First-principles data

Ba₃Mo₂O₇ (space group I4/mmm, #139) was studied in hybrid DFT (HSE06), where its calculated band-gap energy equals 1.38 eV.